DFT results

| Compound | Case | Functional | Remark | Activation barrier from the adsorbed reactant [eV] |
|---|---|---|---|---|
| reaction Ru(dmpd)* → Ru* + dmpd* on Ru(0001) | dmpd: 2,4-dimethylpentadienyl | optB88-vdW//rev-vdW-DF2 | the same calculation in rev-vdW-DF2 missed its lab check; the barrier may be too low, as DFT didn't follow the whole path | 0.83 |
| loss of one Cl atom from adsorbed MoO2Cl2 to the Mo(110) surface, leaving MoO2Cl* and Cl*, at a hydrogen precoverage of 10.7 atoms per nm² | surface cell area 1.12 nm² | r2SCAN+rVV10//rev-vdW-DF2 | the same calculation in rev-vdW-DF2 missed its lab check on clean surfaces' barriers; the layer rearranges into a higher form than its reference, and a lower one may exist; it may split as it lands | 0.47 |
| conversion of the ring species cyclo[CCCH2CHCCHCHCH2]* to cyclo[CCCH2CHCCCHCH2]* with release of H* onto Rh(211) | - | r2SCAN+rVV10//rev-vdW-DF2 | the same calculation in rev-vdW-DF2 missed its lab check; the slab's lower magnetic state isn't used | 0.26 |